r2SCAN+rVV10 gives polar orthorhombic (Pca21) HfO2 with Mo on 12.5% of the cation sites and compensating vacancies on 6.25% of the cation sites (stress-free, one quasi-random Hf26Mo4O64 cell, single domain, axis 1 the long one and 3 along the polarization as counted from fluorite) (remark: not checked against measurements; uncertain, as one strain is very soft; functionals disagree widely) a piezoelectric strain coefficient d33 of -3.0 pm/V.

PBEsol + defect scattering theory predicts that P_i in TiSi2 (Fddd, orthorhombic) (lattice parameters ordered a < b < c) (remark: not checked against measurements; a host atom left its site as it relaxed) has a direction-averaged residual resistivity per atomic percent in the dilute limit of 10.6 μΩ cm per at.%.

rev-vdW-DF2 predicts that substitutional S at a lattice site 2.2 Å below the stepped Rh(211) surface (S shifts off the site during geometry optimization) (remark: this method missed its lab check on pure metals; metastable, as the impurity lies over 1 eV lower away from the site) has a substitution energy of S for Rh (S referenced to gas-phase H2S minus H2, Rh to solid Rh) of 0.47 eV.

PBEsol on r2SCAN geometries gives Bi dissolved interstitially in a-SiCN:H with 39% H (q = 0, mean over supercells) (remark: not checked against measurements; the glass is a bond-switching model; an electronic state is unsure) an E_m for migration 10 Å away from the lowest-energy site of 2.15 eV.

HSE06 on r2SCAN geometries gives slip by 1/2[1-10] on the (111) plane in SiC (F-43m, cubic) (glide set) (remark: not checked against measurements; the cell has little or no gap) a γ_us (normal and lateral relaxation) of 3144 mJ/m².

ωB97M-V//ωB97X-D3(BJ) predicts that the gas-phase dissociative ionization e⁻ + Ge(OH)(OiPr) → Ge(OiPr)⁺ + OH + 2 e⁻ (remark: not checked against measurements) has a thermochemical onset at 0 K of 10.73 eV.

PBEsol gives oxygen-deficient Y-doped rutile TiO2 (2 Ti-site Y and 1 O vacancy in 8 f.u.) (most stable of the arrangements considered, (110) epilayer, 0% equibiaxial strain, symmetry Imm2) (remark: not checked against measurements; for one orientation of the dopants) a deformation energy vs. the unstressed lattice of 0.0 meV per formula unit and an average in-plane normal stress (positive in tension) of 0.0 GPa.

rev-vdW-DF2//r2SCAN+rVV10 predicts that single F atom adsorbed on an a-HfO2 slab bearing 6.7 OH per square nanometre (surface coverage 0.84 /nm²) (remark: not checked against measurements; one small patch, and a learned potential made the glass) has a ΔE_ads (negative means binding) of -3.08 eV and a binding energy relative to ½ F2 (negative = more stable than ½ F2) of -1.91 eV.

rev-vdW-DF2 gives the reaction H2* → 2 H* on Ru(0001) precovered with 1.3 cymene per nm² (1.59 nm² cell, cymene: p-cymene) (remark: this method missed its lab check on clean surfaces' barriers; the clean surface's cell may differ in width; the top lies below the separated reactants or products) an E_TS(covered) − E_TS(clean), both relative to the gas phase of 0.03 eV.

scalar-relativistic r2SCAN gives a single gas-phase pair of neutral Co and Cu atoms (CM-frame energies, classical scattering off the repulsive wall of the lowest electronic state found) (remark: not checked against measurements) a diffusion cross-section Q⁽¹⁾ at E = 100 eV of 3.29 Å², a diffusion cross-section Q⁽¹⁾ at E = 300 eV of 2.05 Å², a diffusion cross-section Q⁽¹⁾ at E = 1000 eV of 1.08 Å² and a diffusion cross-section Q⁽¹⁾ at E = 3000 eV of 0.573 Å².

r2SCAN+rVV10 predicts that polar orthorhombic (Pca21) HfO2 with Ba on 3.12% of the cation sites and compensating vacancies on 1.56% of the O sites ((001) thin film, in-plane biaxial strain -1%, one Hf31BaO63 quasirandom supercell, homogeneous ferroelectric switching along the polar/spacer layer-exchange path) has a transition-state volume per cation of 33.04 Å³ and a theoretical electronic band gap (at the transition state) of 4.65 eV.

transition-state theory with Eckart tunneling on ωB97M-V//ωB97X-D3(BJ) gives the gas-phase reaction WCl5 + cyclo[OSiH2OSiH2OSiH2] → W(OSiH2OSiH2OSiH2Cl)Cl4 (second reactant: a molecular model of a siloxane ring of three Si; surface modeled: silica) (remark: not checked against measurements; strong spin-orbit coupling is left out) a log10 rate constant (cm3 molecule-1 s-1, 100 °C, high-P limit) of -20.1, a log10 rate constant (cm3 molecule-1 s-1, 200 °C, high-P limit) of -19.0, a log10 rate constant (cm3 molecule-1 s-1, 300 °C, high-P limit) of -18.2 and a log10 rate constant (cm3 molecule-1 s-1, 400 °C, high-P limit) of -17.7.